crystal; symmetry; case; theory; remark; surface energy [J/m²]
TaFeAs; F-43m, #216; (111) face, spin polarization neglected; r2SCAN; may be polar; 2.26
NiSnSe; P213, #198; (100) face, spin polarization neglected; r2SCAN+rVV10; -; 0.93
NaAlSi6O(CN2)4N6; P21, #4; (103) face; r2SCAN; perhaps lowered by a distortion; 1.35
(S6)(As4O6); R-3m; (01-12) surface; r2SCAN+rVV10; -; 0.18
BaCu4Te2; Cmmm; (041) surface; PBEsol; -; 0.44
Ca2WRe2O12; C2/c; (10-1) surface; r2SCAN; -; 0.37
ZnHfN2; R-3m; (01-12) surface; r2SCAN; -; 0.98
Co3Ge4Si3; Im-3m, #229; (111) face, spin polarization neglected; r2SCAN; -; 1.00
YNiZnSi2; I-4m2; (103) surface, no spin; PBEsol; -; 1.49
B6O7N5H11; P-1, #2; (011) face; r2SCAN+rVV10; -; 0.21
LaNdRhIrO6; P21, #4; (130) face; r2SCAN; may be polar; 1.69
lanthanum monosilicate; P21/c, #14; (100) face; r2SCAN; -; 0.93
Mg2MoO4; Fd-3m, #227; (310) face; r2SCAN; -; 1.30
CaCdSeS; R3m, #160; (10-14) face; r2SCAN+rVV10; -; 0.53
ScAlTeO6; P312, #149; (0001) face; r2SCAN; -; 1.50
ordered Hg0.5Zn0.5Te; I-42d, #122; (110) face; r2SCAN+rVV10; -; 0.34
Ba2HgTaO6; Fm-3m; (331) surface; r2SCAN; -; 0.81
AgTe; Fm-3m, #225; (100) face; r2SCAN+rVV10; -; 0.45
Tb3Au5Zn6; Immm, #71; (013) face; r2SCAN; -; 1.17
AgBiO2; Aem2, #39; (100) face; r2SCAN+rVV10; -; 0.91
WMo2Re; Fm-3m, #225; (110) face; r2SCAN; -; 3.11
Ir3In3Ge4; Im-3m, #229; (321) face; r2SCAN; -; 1.15
YGe3; Cmcm, #63; (021) face; LDA; -; 1.09
GeSeS; I212121, #24; (100) face; r2SCAN; -; 0.40